Calculated properties

| Formula | System | Method | Remark | Result |
|---|---|---|---|---|
| reaction [MoO2(C2O4)(H2O)2] + C2H2O4 ⇌ [MoO2(C2HO4)2(H2O)] + H2O in aqueous solution | ligand, in any protonation state: oxalate | LC-ωPBE-D3(BJ)/SMD//B3LYP-D4 with no outer waters | not checked against measurements, and ωB97M-V/SMD's mean absolute error on binding constants is 9.3 log units | log K value for the reaction at 25 °C -1.6 |
| reaction [Pt(OH)4(H2O)2] + C6H5N3 ⇌ [Pt(C6H5N3)(OH)4(H2O)] + H2O in aqueous solution | ligand, in any protonation state: benzotriazole | LC-ωPBE-D3(BJ)/SMD//B3LYP-D4 with no outer waters | not checked against measurements, and ωB97M-V/SMD's mean absolute error on binding constants is 9.3 log units | log K value for the reaction at 25 °C 8.0 |
| ligand-exchange equilibrium [Ti(C5H7O2)(OH)(H2O)3]²⁺ + C5H8O2 ⇌ [Ti(C5H7O2)2(H2O)2]²⁺ + 2 H2O in water | ligand, in any protonation state: acetylacetonate | LC-ωPBE-D3(BJ)/SMD//B3LYP-D4 with no outer waters | not checked against measurements, and ωB97M-V/SMD's mean absolute error on binding constants is 9.3 log units | log K value for the reaction at 25 °C -0.1 |
| aqueous-phase ligand substitution step [TiO(C2H5NO2)(H2O)4]²⁺ + C2H5NO2 ⇄ [TiO(C2H5NO2)2(H2O)3]²⁺ + H2O | ligand, in any protonation state: glycinate | LC-ωPBE-D3(BJ)/SMD//B3LYP-D4 with no outer waters | not checked against measurements, and ωB97M-V/SMD's mean absolute error on binding constants is 9.3 log units | log K value for the reaction at 25 °C 7.4 |
| ligand exchange [Hf(OH)4(H2O)2] + C6H13NO4 → [Hf(C6H10NO4)(OH)(H2O)2] + 3 H2O in water | ligand, in any protonation state: bicinate | LC-ωPBE-D3(BJ)/SMD//B3LYP-D4 with no outer waters | not checked against measurements, and ωB97M-V/SMD's mean absolute error on binding constants is 9.3 log units | log K value for the reaction at 25 °C 9.3 |
| reaction [TeF2(OH)2] + HF ⇌ [TeF3(OH)] + H2O in aqueous solution | - | r2SCAN-D4/SMD//B3LYP-D4 with no outer waters | not checked against measurements, and ωB97M-V/SMD's mean absolute error on binding constants is 9.3 log units | log K value for the reaction at 25 °C 1.4 |
| ligand-exchange equilibrium [TiO(H2O)5]²⁺ + C6H6O3 ⇌ [Ti(C6H5O3)(OH)(H2O)3]²⁺ + 2 H2O in water | ligand, in any protonation state: maltolate | LC-ωPBE-D3(BJ)/SMD//B3LYP-D4 with no outer waters | not checked against measurements, and ωB97M-V/SMD's mean absolute error on binding constants is 9.3 log units | log K value for the reaction at 25 °C 2.5 |
| the aqueous equilibrium [Hf(OH)2(H2O)6]²⁺ + C2H6O2 ⇌ [Hf(C2H5O2)(OH)(H2O)6]²⁺ + H2O | ligand, in any protonation state: ethylene glycol | PBE0-D3(BJ)/SMD//B3LYP-D4 with 12 explicit outer waters | not checked against measurements, and ωB97M-V/SMD's mean absolute error on binding constants is 2.5 log units | log K value for the reaction at 25 °C 1.0 |
| the aqueous equilibrium [B(OH)4]⁻ + C6H8O7 ⇌ [B(C6H5O7)(OH)]⁻ + 3 H2O | ligand, in any protonation state: citrate | ωB97M-V/C-PCM//B3LYP-D4 with no outer waters | not checked against measurements, and ωB97M-V/SMD's mean absolute error on binding constants is 9.3 log units | log K value for the reaction at 25 °C 18.5 |
| reaction [Mo(OH)4(H2O)2] + C2H4O2 ⇌ [Mo(C2H3O2)(OH)3(H2O)2] + H2O in aqueous solution | ligand, in any protonation state: acetate | LC-ωPBE-D3(BJ)/SMD//B3LYP-D4 with no outer waters | not checked against measurements, and ωB97M-V/SMD's mean absolute error on binding constants is 9.3 log units | log K value for the reaction at 25 °C 5.7 |
| reaction [Pt(OH)4(H2O)2] + C3H4N2 ⇌ [Pt(C3H4N2)(OH)4(H2O)] + H2O in aqueous solution | ligand, in any protonation state: pyrazole | PBE0-D3(BJ)/SMD//B3LYP-D4 with 12 explicit outer waters | not checked against measurements, and ωB97M-V/SMD's mean absolute error on binding constants is 2.5 log units | log K value for the reaction at 25 °C 8.3 |
| ligand exchange [Zr(OH)4(H2O)2] + C3H7NO3 → [Zr(C3H6NO3)(OH)3(H2O)] + 2 H2O in water | ligand, in any protonation state: L-serinate | ωB97M-V/C-PCM//B3LYP-D4 with no outer waters | not checked against measurements, and ωB97M-V/SMD's mean absolute error on binding constants is 9.3 log units | log K value for the reaction at 25 °C 9.0 |
| ligand exchange [Ru(OH)4(H2O)2] + C2H2O4 → [RuO(C2O4)(H2O)3] + 2 H2O in water | ligand, in any protonation state: oxalate | PBE0-D3(BJ)/SMD//B3LYP-D4 with no outer waters | not checked against measurements, and ωB97M-V/SMD's mean absolute error on binding constants is 9.3 log units | log K value for the reaction at 25 °C 14.6 |
| the aqueous equilibrium [MoO2(C2O4)2]²⁻ + C2H2O4 ⇌ [MoO2(C2HO4)2(C2O4)]²⁻ | ligand, in any protonation state: oxalate | r2SCAN-D4/SMD//B3LYP-D4 with no outer waters | not checked against measurements, and ωB97M-V/SMD's mean absolute error on binding constants is 9.3 log units | log K value for the reaction at 25 °C -4.3 |
| ligand-exchange equilibrium [TiO(H2O)5]²⁺ + C2H8O7P2 ⇌ [Ti(C2H8O7P2)(OH)2(H2O)2]²⁺ + 2 H2O in water | ligand, in any protonation state: 1-hydroxyethane-1,1-diphosphonate | r2SCAN-D4/SMD//B3LYP-D4 with 12 explicit outer waters | not checked against measurements, and ωB97M-V/SMD's mean absolute error on binding constants is 2.5 log units; a species often fell apart among outer waters | log K value for the reaction at 25 °C 7.0 |
| ligand exchange [Zr(OH)4(H2O)2] + C6H15NO3 → [Zr(C6H12NO3)(OH)(H2O)] + 4 H2O in water | ligand, in any protonation state: triethanolamine | PBE0-D3(BJ)/SMD//B3LYP-D4 with 12 explicit outer waters | not checked against measurements, and ωB97M-V/SMD's mean absolute error on binding constants is 2.5 log units | log K value for the reaction at 25 °C 7.0 |
| aqueous ligand exchange reaction [Ti(PO4)(OH)3(H2O)]²⁻ + H3PO4 → [Ti(HPO4)2(OH)2(H2O)]²⁻ + H2O | ligand, in any protonation state: phosphate | ωB97M-V/SMD//B3LYP-D4 with no outer waters | not checked against measurements, and ωB97M-V/SMD's mean absolute error on binding constants is 9.3 log units | log K value for the reaction at 25 °C 13.3; ΔG° of reaction at 25 °C -75.7 kJ/mol |
| ligand exchange [Ta(C5H7O2)(OH)4] + C5H8O2 → [TaO(C5H7O2)2(OH)] + 2 H2O in water | ligand, in any protonation state: acetylacetonate | r2SCAN-D4/SMD//B3LYP-D4 with 12 explicit outer waters | not checked against measurements, and ωB97M-V/SMD's mean absolute error on binding constants is 2.5 log units | log K value for the reaction at 25 °C 3.6 |
| the aqueous equilibrium [WO4]²⁻ + C3H6O3 ⇌ [WO3(C3H4O3)]²⁻ + H2O | ligand, in any protonation state: L-lactate | ωB97M-V/C-PCM//B3LYP-D4 with no outer waters | not checked against measurements, and ωB97M-V/SMD's mean absolute error on binding constants is 9.3 log units | log K value for the reaction at 25 °C 9.2 |
| the aqueous equilibrium [Hf(OH)2(H2O)6]²⁺ + C4H6O5 ⇌ [Hf(C4H4O5)(H2O)5]²⁺ + 3 H2O | ligand, in any protonation state: L-malate | ωB97M-V/C-PCM//B3LYP-D4 with no outer waters | not checked against measurements, and ωB97M-V/SMD's mean absolute error on binding constants is 9.3 log units | log K value for the reaction at 25 °C 6.6 |
| reaction [MoO(OH)3(H2O)] + C5H8O2 ⇌ [MoO(C5H7O2)(OH)2(H2O)] + H2O in aqueous solution | ligand, in any protonation state: acetylacetonate | r2SCAN-D4/SMD//B3LYP-D4 with no outer waters | not checked against measurements, and ωB97M-V/SMD's mean absolute error on binding constants is 9.3 log units | log K value for the reaction at 25 °C 7.1 |
| ligand exchange [Zr(OH)4(H2O)2] + C4H4O4 → [Zr(C4H2O4)(OH)2(H2O)2] + 2 H2O in water | ligand, in any protonation state: maleate | PBE0-D3(BJ)/SMD//B3LYP-D4 with no outer waters | not checked against measurements, and ωB97M-V/SMD's mean absolute error on binding constants is 9.3 log units | log K value for the reaction at 25 °C 9.5 |
| reaction [VO2(C2H4O2)(H2O)3]⁺ + C2H4O2 ⇌ [VO2(C2H4O2)2(H2O)2]⁺ + H2O in aqueous solution | ligand, in any protonation state: acetate | PBE0-D3(BJ)/SMD//B3LYP-D4 with no outer waters | not checked against measurements, and ωB97M-V/SMD's mean absolute error on binding constants is 9.3 log units | log K value for the reaction at 25 °C -1.9 |
| reaction [TeO(OH)2(H2O)] + H2O2 ⇌ [Te(HO2)(OH)3] + H2O in aqueous solution | ligand, in any protonation state: peroxide | LC-ωPBE-D3(BJ)/SMD//B3LYP-D4 with no outer waters | not checked against measurements, and ωB97M-V/SMD's mean absolute error on binding constants is 9.3 log units | log K value for the reaction at 25 °C -0.3 |
| ligand exchange [Hf(C3H2O4)(OH)4]²⁻ + C3H4O4 → [Hf(C3H2O4)2(OH)2]²⁻ + 2 H2O in water | ligand, in any protonation state: malonate | ωB97M-V/C-PCM//B3LYP-D4 with no outer waters | not checked against measurements, and ωB97M-V/SMD's mean absolute error on binding constants is 9.3 log units | log K value for the reaction at 25 °C 16.1 |
| reaction [Pt(OH)4(H2O)2] + NH3 ⇌ [Pt(NH3)(OH)4(H2O)] + H2O in aqueous solution | - | r2SCAN-D4/SMD//B3LYP-D4 with 12 explicit outer waters | not checked against measurements, and ωB97M-V/SMD's mean absolute error on binding constants is 2.5 log units | log K value for the reaction at 25 °C 11.6 |
| the aqueous equilibrium [Ge(OH)5]⁻ + C2H5NO2 ⇌ [Ge(C2H3NO2)(OH)3]⁻ + 2 H2O | ligand, in any protonation state: acetohydroxamate | ωB97M-V/SMD//B3LYP-D4 with 12 explicit outer waters plus a DLPNO-CCSD(T) correction found without them | not checked against measurements, and ωB97M-V/SMD's mean absolute error on binding constants is 2.5 log units | log K value for the reaction at 25 °C 8.2 |
| ligand exchange [NbO(OH)3(H2O)2] + C10H16N2O8 → [NbO(C10H13N2O8)(H2O)] + 4 H2O in water | ligand, in any protonation state: ethylenediaminetetraacetate | ωB97M-V/SMD//B3LYP-D4 with no outer waters | not checked against measurements, and ωB97M-V/SMD's mean absolute error on binding constants is 9.3 log units | log K value for the reaction at 25 °C 15.7; ΔG° of reaction at 25 °C -89.4 kJ/mol |
| the aqueous equilibrium [Te(HO2)(OH)3] + H2O2 ⇌ [Te(HO2)2(OH)2(H2O)] | ligand, in any protonation state: peroxide | DLPNO-CCSD(T)/CBS//B3LYP-D4 plus ωB97M-V/SMD solvation with no outer waters | not checked against measurements, and ωB97M-V/SMD's mean absolute error on binding constants is 9.3 log units | log K value for the reaction at 25 °C -2.6 |
| ligand exchange [Ge(OH)6]²⁻ + C4H6O5 → [Ge(C4H3O5)(OH)3]²⁻ + 3 H2O in water | ligand, in any protonation state: L-malate | ωB97M-V/SMD//B3LYP-D4 with 12 explicit outer waters | not checked against measurements, and ωB97M-V/SMD's mean absolute error on binding constants is 2.5 log units | log K value for the reaction at 25 °C 15.5; ΔG° of reaction at 25 °C -88.4 kJ/mol |
| ligand exchange [Pt(OH)4(H2O)2] + C2H2O4 → [Pt(C2O4)(OH)2(H2O)2] + 2 H2O in water | ligand, in any protonation state: oxalate | ωB97M-V/SMD//B3LYP-D4 with 12 explicit outer waters plus a DLPNO-CCSD(T) correction found without them | not checked against measurements, and ωB97M-V/SMD's mean absolute error on binding constants is 2.5 log units | log K value for the reaction at 25 °C 8.7 |
| ligand-exchange equilibrium [TiO(H2O)5]²⁺ + C3H6O3 ⇌ [Ti(C3H5O3)(OH)(H2O)3]²⁺ + 2 H2O in water | ligand, in any protonation state: L-lactate | PBE0-D3(BJ)/SMD//B3LYP-D4 with 12 explicit outer waters | not checked against measurements, and ωB97M-V/SMD's mean absolute error on binding constants is 2.5 log units | log K value for the reaction at 25 °C 5.3 |